HNMe2 adsorbed on fluorinated monoclinic ZrO2(001), with 7.5 bridging F per nm², coverage 0.93 per nm², intact / RPBE-D3//r²SCAN+rVV10 (remark: not checked against measurements) / adsorption energy (negative if bound): -1.44 eV